Compound  Symmetry  Case  Theory  Remark  Result
CHfN2Zr2  Immm, orthorhombic  (130) surface plane  DFT-r2SCAN  -  work function Φ 2.42 eV
Ga3NO3  R-3m, rhombohedral  (01-12) surface plane  DFT-r2SCAN  may be polar  surface energy per unit area 1.79 J m⁻²
AsBiO4  P2_1/m, monoclinic  -  DFT-PBEsol  -  weighted surface energy γ̄ (Wulff shape) 0.40 J m⁻²; surface area fraction of the dominant form on the equilibrium crystal shape 33 %; flatness of the minimum-surface-energy crystal shape 1.05; particle elongation (Gibbs–Wulff construction) 1.25; sphericity of the Wulff shape 0.85; formation energy of a 5 nm nanoparticle -1.303 eV per atom
N2NbTi  P4/mmm, tetragonal  -  DFT-r2SCAN  -  shear modulus μ 175 GPa; tensile modulus 442 GPa
AcBi12O36Sc11  P1, triclinic  -  DFT-HSE06  -  calculated band-gap energy 3.41 eV
YPd4Cu6Au2  Cm  (100) surface  RPBE  on the YPd3Au side of (100), C next to Pd, O to Pd and Y  ΔE‡(CO2* dissociation, RPBE) 1.48 eV; activation barrier E_a for dissociating gaseous CO2 on the surface, calculated with the RPBE functional 0.78 eV; DFT-RPBE transition state energy for dissociative chemisorption of CO2 0.78 eV
LaO4Ta  P2/c, monoclinic  (010) surface plane, against: GaN  DFT-r2SCAN  -  VBM depth below vacuum (semi-local functional) 7.12 eV; semi-local DFT electron affinity (EA) 2.66 eV
Nd12Pt7In  I4/mcm  -  DFT-r2SCAN  -  theoretical density 10.04 g/cm³; formation energy with respect to competing phases -10 meV atom⁻¹; DOS(E_F) 0.77 per eV per atom
HNaOSr  P4/nmm, tetragonal  -  DFT-r2SCAN  -  self-trapping energy of the hole polaron 0.47 eV; separation between the STH level and the top of the valence band 1.28 eV
Au2Cd3Hg2Rh2  Cmmm, orthorhombic  (010) surface plane  RPBE  relaxed again to a volume 11% larger than its try's  E_ad of O using RPBE 2.65 eV; energy of adsorption of OOH (GGA-RPBE) 4.12 eV; RPBE adsorption energy difference ΔE_O − ΔE_OOH -1.47 eV
CsSiAsTe  P-43m  (100) surface  DFT-r2SCAN  -  IP 3.63 eV
Cu2HfTe4  R-3m, rhombohedral  -  r2SCAN+rVV10  -  theoretical density 7.17 g/cm³; formation energy with respect to competing phases 63 meV atom⁻¹; cohesive energy per atom 3.96 eV per atom; DOS(E_F) 0.35 per eV per atom
BaP2Zn2  I4/mmm, tetragonal  (105) surface plane  DFT-r2SCAN  -  surface energy per unit area 0.61 J m⁻²
CsPrPdO3  C2/m  -  DFT-HSE06  -  formation energy -1.96 eV per atom
PbSe4Sr3  Pm-3m, cubic  neutral point defect V_Se, Se-rich  r2SCAN+rVV10  -  formation energy E_f 4.09 eV
La3SnSb4S12  P1  -  r2SCAN+rVV10  -  theoretical density 4.70 g/cm³; formation energy with respect to competing phases 74 meV atom⁻¹; cohesive energy per atom 4.33 eV per atom